Simulation summary

| Crystal | Case | Theory | Remark | Result |
|---|---|---|---|---|
| alpha-quartz SiO$_2$ | B$_{\mathrm{Si}}$–V$_{\mathrm{O}}$ complex, charge 0, C1 symmetry, local vibrational mode: the 2nd highest of 4 | r2SCAN meta-GGA | - | fraction of the mode's kinetic energy localized on the defect's B atom 0.54; KE(O)/KE(mode) for O at 1.37 Å from defect B (higher ratio of 2 such atoms) 0.19; kinetic energy distribution (KED) fraction for the more weakly contributing of 2 O atoms located 1.37 Å from the defect B 0.14; angle of the mode eigenvector to the crystallographic c axis at the defect's boron atom 76 degrees |
| Σ9 (771)/(-5-57)[1-10] asymmetric tilt grain boundary in rock-salt TiN | - | GGA-PBEsol | not checked against measurements; a lower structure may exist | work of separation, W$_{sep}$ 3.64 J/m^2 |